{"compound": "RbCdSbBr2Cl4", "space_group": "#5", "method": "rSCAN", "remark": "doubtful: it includes the strain energy of another functional's geometry", "mixing energy relative to RbCdSbCl6 and RbCdSbBr6 in the P312 structure [meV per atom]": -1.425}